| compound | space group | system | functional | remark | result |
|---|---|---|---|---|---|
| K3AuSn4 | Pmmn | neutral Au vacancy, 32-atom supercell, elemental reference states | DFT-PBEsol | - | formation energy 1.29 eV |
| MgLaSn | P4/nmm | (100) face, 9.2 Å thick | DFT-HSE06 | - | computed band gap 0.00 eV |
| VMoSi4 | Cmme | - | DFT-HSE06 | - | volume 12.9 Å³/atom |
| ZnIn2SnO6 | R3 | neutral interstitial In, 40-atom supercell, elemental reference states | DFT-PBEsol | - | formation energy 4.26 eV |
| Sr2Sn2Bi | Cmmm | (110) face, 13.1 Å thick | HISS | - | work function 3.28 eV |
| W4Ni3 | Cm | - | DFT-r2SCAN | - | shortest distance between two atoms 2.559 Å |
| ScTe4 | - | thin film exposing the (100) face, approximately 13 Å thick | DFT-HSE06 | - | computed band gap 0.49 eV |
| gamma titanium aluminide | - | neutral antisite Ti on the Al sublattice, 32-atom supercell, Al-rich conditions | PET-MAD-S 1.6 (machine-learned potential) | - | formation energy 2.26 eV |
| HfWCr4 | F-43m | neutral Cr vacancy, 24-site supercell | DFT-PBEsol | - | density of states within about 0.4 eV of the Fermi level 0.925 states/eV per atom |
| AgIn2Sn2 | I4mm | - | DFT (LDA) | doubtful: it includes the strain energy of another functional's geometry | formation energy 0.06 eV/atom |
| TlPb5Sn2S4Se4 | P1 | middle pair | DFT-r2SCAN | - | shortest distance between the two Tl atoms 6.063 Å |
| Hf6Ir5Rh | P-1 | neutral interstitial Hf, 24-atom supercell, elemental reference states | DFT-r2SCAN | - | formation energy 5.54 eV |
| K2LiRhH6 | Fm-3m | - | DFT (LDA) | - | computed band gap 2.41 eV |
| PdNi3 | R-3m | (11-20) face, 3.9 Å thick | DFT-r2SCAN | - | magnetic moment 0.70 μB/atom |
| Sc4HfCu5 | P4/mmm | (101) face, 9.4 Å thick | DFT-HSE06 | doubtful: it includes the strain energy of another functional's geometry | surface energy 1.75 J/m2 |
| ZnN4H8Cl2 | C2/m | Se substituting for Cl, 1 in 6 | DFT-PBEsol | - | substitution energy 3.05 eV |
| ScRhSi3 | Cmmm | - | DFT-PBEsol | - | elastic Debye temperature 440.3 K |
| Ba2CaTaO6 | C2/m | - | DFT-HSE06 | - | density of states within about 0.4 eV of the Fermi level 0.666 states/eV per atom |
| V2CrCo | P4/mmm | - | SCAN+rVV10 | - | computed band gap 0.00 eV |
| MoVTe4 | Cm | two-dimensional crystal, 3 layers thick | HSE06+D3(BJ) | - | computed band gap 0.00 eV |
| Cd2ZnS3 | Cm | - | DFT-HSE06 | - | computed widest gap near the Fermi level 2.374 eV; computed gap between filled and empty levels 2.374 eV |
| C40 chromium disilicide | P6222 | Ca substituting for Cr, 1-in-9 replacement | MS-B86bl | doubtful: it includes the strain energy of another functional's geometry | substitution energy 4.94 eV |
| CoFe | Pm-3m | Rh substituting for Fe, 1-in-16 replacement | DFT-PBEsol | - | substitution energy 0.34 eV |
| Ta2W3Mo2 | R-3m | (0001) surface, 12.9 Å film | BLYP | doubtful: it includes the strain energy of another functional's geometry | surface energy 3.06 J/m2 |
| ScAsSe | Pnma | (001) face, 4.5 Å thick | DFT-HSE06 | - | computed band gap 0.88 eV |
| Sb2AsS2 | C2/m | - | DFT (LDA) | - | computed gap between filled and empty levels 0.097 eV |
| Ba2CoN2 | C2/m | (010) face, 5.6 Å thick | DFT-r2SCAN | doubtful | surface energy 0.41 J/m2 |
| Ca4Sb2N | I4/mmm | (100) face, 4.7 Å thick | r2SCAN+SOC | - | work function 3.91 eV |
| Sc4Cu2ZnAl | R-3m | (11-20) surface, 4.6 Å film | DFT-PBEsol | - | surface energy 1.41 J/m2 |
| C3NH5Br | - | I substituting for Br in a sheet, 16.7% I | DFT-HSE06 | doubtful: the cell isn't fully relaxed | computed widest gap near the Fermi level 4.546 eV; computed gap between filled and empty levels 4.546 eV |
| CuNb2O6 | P-1 | - | DFT-HSE06 | not the ground state | largest spin moment on one atom 0.774 μB |
| CaPd2Sn | P63/mmc | (10-10) face, 11.8 Å thick | vdW-DF-C09 | doubtful: it includes the strain energy of another functional's geometry | surface energy 1.46 J/m2 |